According to PBE0-D3(BJ)//ωB97X-D3(BJ), the gas-phase dissociative electron attachment e⁻ + ClO3F → ClO2F⁻ (much stretched) + O (remark: not checked against measurements) has a thermochemical threshold energy at 0 K of -0.10 eV.

According to r2SCAN+rVV10, MoCl5 adsorbed on bare α-quartz SiO2(0001) with siloxane-bridge termination (coverage 0.70 per nm², intact) has a deformation energy of the surface of 0.01 eV, a deformation energy of the adsorbate of 0.05 eV, an interaction energy of the deformed adsorbate and surface of -0.49 eV, a nonlocal dispersion term of the adsorption energy of -0.36 eV, a zero-point energy change on adsorption of 0.02 eV and a highest harmonic wavenumber of the adsorbate of 466 cm-1.

According to r2SCAN+rVV10//rev-vdW-DF2, CH3CNHCH3* → CH3CNHCH2* + H* on Ni/Si-terminated NiSi(111) (remark: the same calculation in rev-vdW-DF2 missed its lab check) has an activation barrier from the adsorbed reactant of 1.65 eV.

According to optB88-vdW//rev-vdW-DF2, the reaction IrF5* → IrF4* + F* on Ir(211) (remark: this method puts whole depositions too far uphill) has a reaction energy (each species adsorbed separately) of -0.77 eV.

At the rev-vdW-DF2 level, decomposition of adsorbed Al(C2H5)Cl to adsorbed AlCl and adsorbed C2H5 on Al/Co-terminated CoAl(110) shows a Al-C distance in the transition state (breaking bond) of 2.39 Å, a magnitude of the transition state's imaginary frequency (rigid slab) of 71 cm-1, a net Bader charge on the adsorbate in the transition state of 0.47 e and a zero-point correction to the forward barrier of -0.02 eV.

At the transition-state theory on rev-vdW-DF2//r2SCAN+rVV10 level, the reaction Ru(tmm)(CO)3 → C7H5O3Ru* + H* (by C-H scission; Ru(tmm)(CO)3 = tricarbonyl(trimethylenemethane)ruthenium) at a full inhibitor layer of CF3COOH (bound by CF3COOH → C2O2F3* + ½ H2; 6.3 per nm²), less one molecule per cell, on pristine Ru(0001) (1.57 nm² cell, gas at 10 Pa) (remark: not checked against measurements; from a constrained structure, not a true saddle; the inhibitors move aside, over an unknown barrier; the top may be a constrained point on the way into the layer; with estimated vibrations) shows a Arrhenius activation energy of the reaction from the adsorbed state (250 °C) of 2.54 eV, a log10 of the rate constant of the reaction from the adsorbed state in s⁻¹ (250 °C) of -12.5, a log10 of the reverse rate constant in s⁻¹ (250 °C) of -4.1 and a log10 of the reaction probability per collision (250 °C) of -28.6.

According to r2SCAN, an O atom (bonded to 1 In and 2 Ga; 3.98 Å from the defect) at an O vacancy holding two H (charge +2; as one H on metal and a hydroxyl; the missing O was bonded to 2 In and 2 Ga; nearest metals Ga at 1.8 Å, In at 2.0 Å, Ga at 2.4 Å, In at 2.6 Å and In at 3.7 Å) in amorphous phase of InGaZnO4 (270 K/ps quench) (remark: such values missed their lab check; a learned potential made the glass) has a quadrupole coupling C_Q of ¹⁷O of 5.58 MHz and a field-gradient asymmetry η of 0.24.

At the r2SCAN ΔSCF on r2SCAN+rVV10 geometries level, a Hf atom (in C9H17HfN2O3; bonded to 2 N and 5 C, and to 2 O of the surface) of the adsorbed product of the step O-Hf(C5H5)(NMe2)2* + O3 → O-Hf(C5H5)(NMe2)(NMeCH2-OOOH)* (earlier: HfCp(NMe2)3 binds at O-H and loses NMe2 as HNMe2) on hydroxylated monoclinic HfO2(-111) surface (2.3 terminal OH/nm², 2.3 bridging OH/nm²) (coverage 0.76 per nm²) (remark: its lab check passed, but had no case like this; its calibration, in a metal, may not carry over; the product may have lower forms; less sure for a transition metal in a compound) shows a core-level Hf 4f7/2 binding energy (from the vacuum level of the adsorbate-free surface, calibrated to one measured line) of 21.21 eV.

At the r2SCAN+rVV10//rev-vdW-DF2 level, acac detachment on Al/Rh-terminated RhAl(110) (Al(N(CH3)2)(acac) → Al(N(CH3)2) + acac, all species adsorbed) (acac: acetylacetonate) (remark: the same calculation in rev-vdW-DF2 missed its lab check; DFT didn't follow the whole path) shows an activation barrier from the adsorbed reactant of 1.59 eV.

At the HSE06 on r2SCAN geometries level, an O atom (bonded to 3 In and 1 Zn at 1.99 to 2.20 Å) in amorphous multicomponent oxide with In, Ga and Zn cations in a mole ratio of 5:1:6 (defect-free, quenched sample 3) (remark: such values missed their lab check; a learned potential made the glass; the sign means little, as η is near 1) shows a quadrupole coupling C_Q of ¹⁷O of 1.87 MHz.

According to rev-vdW-DF2, the loss of F from Al(CH3CH(CH2)CH3)3F* to form Al(CH3CH(CH2)CH3)3* + F* on the IrAl(110) facet with a mixed aluminum–iridium top layer (remark: the barrier may be far too high, as the path may not begin at the reactant's lowest pose) has a Al-F distance in the transition state (breaking bond) of 2.56 Å, a magnitude of the transition state's imaginary frequency (rigid slab) of 71 cm-1, a net Bader charge on the adsorbate in the transition state of -0.73 e and a zero-point correction to the forward barrier of -0.18 eV.

At the CCSD(T)//ωB97X-D3(BJ) level, gas-phase IrI3 fragmenting into IrI2 and atomic iodine (remark: not checked against measurements; includes a large, rough spin-orbit shift; a ground state's spin is unsure) shows a bond dissociation energy at 0 K of 1.42 eV.

At the harmonic transition-state theory on RPBE//rev-vdW-DF2 level, the reaction CH3C(CH3)(O)N* → CH3C(CH3)O* + N* on Cu(111) shows a log10 of the forward rate constant in s⁻¹ (200 °C) of 8.7, a log10 of the forward rate constant in s⁻¹ (300 °C) of 9.6, a log10 of the forward rate constant in s⁻¹ (400 °C) of 10.3 and a log10 of the backward rate constant in s⁻¹ (300 °C, per site at unit coverages) of 9.3.

According to optB86b-vdW on r2SCAN geometries, indium diffusion by exchange with a vacancy in orthorhombic titanium silicide TiSi2 (space group Fddd) (on Si's site, paired with a vacancy of Si, axes a < b < c) (remark: not checked against measurements; activation energies built on it missed their lab check) has a migration barrier (within the (001) plane) of 0.85 eV, a upper bound on the migration barrier (in all three dimensions) of 1.05 eV and a top of the highest hop in which the guest moves (above the lowest guest-vacancy pair) of 0.79 eV.

At the r2SCAN level, Mo on Zr's site in monoclinic ZrO2 (space group P21/c) (net spin 2 μB at charge 0 and 3 μB at charge -1) (remark: such energies were too low in their lab check) shows a vertical photoionization energy (electron release from charge -1) of 2.07 eV.

At the r2SCAN ΔSCF on r2SCAN+rVV10 geometries level, an O atom (in C5H11O2; bonded to C, and to Si of the surface) of reacted tBuCOOH (turned into C5H11O2 (with H from the slab, on Si)) on Si0.5Ge0.5(100)(2×1) surface with one hydrogen atom bonded to each end of every dimer (coverage 0.82 per nm²) (remark: not checked against measurements; one random arrangement of the alloy; other products may be lower) shows a core-level O 1s binding-energy shift (relative to O bonded to C in gaseous tBuCOOH) of -1.58 eV, an initial-state part of the O 1s shift (relative to O bonded to C in gaseous tBuCOOH) of 0.73 eV and a final-state (screening) part of the O 1s shift (relative to O bonded to C in gaseous tBuCOOH) of -2.31 eV.